Computed values

According to r2SCAN meta-GGA, YNi5 (space group P6/mmm) has a theoretical band gap of 0.00 eV. When YNi5 (P6/mmm) is measured, the band gap is 0 eV (Haucke compound, a metal, no gap).

According to r2SCAN+rVV10, nickel trichloride (space group R-3) has a calculated density of 3.62 g/cm^3 and an E_coh per atom of 2.95 eV/atom.

At the r2SCAN+rVV10 level, SrHgCdF6 (space group P-6) shows an enthalpy of formation of -2.79 eV/atom.

At the r2SCAN+D4 level, AuTeI (space group P2_1/c) shows a theoretical band gap of 1.10 eV. When it is measured, the optical gap is 0.9 eV (approximate value, spectral reflectance).

According to r2SCAN meta-GGA, NaLi2AlH6 (space group P-1) has a V/N of 9.9 Å3/atom.

At the r2SCAN+U level, Li4Fe5(PO4)6 (space group Pc) shows an enthalpy of formation of -2.32 eV/atom.

At the r2SCAN meta-GGA level, GdRu3Si2 (space group P6/mmm) shows a largest atom-resolved magnetic moment of 7.15 μ_B, a saturation magnetic polarisation Js of 0.72 T, a spin polarization ratio at the Fermi energy (absolute value) of 27 % and a FM stabilisation energy against the most favourable competing order of 59 meV per magnetic atom.

At the HSE06 hybrid DFT level, CsKAgSb (space group Ama2) shows a theoretical band gap of 1.84 eV.

At the G0W0@HSE06 level, rock-salt CsH (space group Fm-3m) shows a min. Eg^dir (G0W0, HSE06 start) of 4.86 eV and a minimum direct gap minus fundamental gap (G0W0 on HSE06) of 0.00 eV. Measurements on CsH (Fm-3m) find a band gap of 4.4 eV (at zero pressure).

At the r2SCAN+U level, Ba2FeVO5 (space group Cmmm) shows a magnetization M of 0.00 Bohr magnetons per atom.

According to r2SCAN+U, Ba2CrF6 (space group Pmmm) has a V/N of 21.8 Å3/atom.

According to r2SCAN meta-GGA, TlAg(NO2)2 (space group P1) has a magnetization M of 0.00 Bohr magnetons per atom.

At the r2SCAN meta-GGA level, EuZnH4 (space group P21/m) shows a calculated density of 5.48 g/cm^3, an E_compound − E_competing phases of 40 meV per atom and an E_coh per atom of 2.53 eV/atom.

According to r2SCAN+rVV10, Li2CoVO4 (space group Pc) has a calculated density of 3.64 g/cm^3, an E_compound − E_competing phases of 97 meV per atom and an E_coh per atom of 5.23 eV/atom.

At the r2SCAN+rVV10 level, strontium fluoroberyllate (space group Fddd) shows a calculated density of 3.62 g/cm^3 and an E_coh per atom of 5.49 eV/atom.

According to r2SCAN+rVV10, Tl5ScO4 (space group P2_1/m) has a V/N of 20.0 Å3/atom.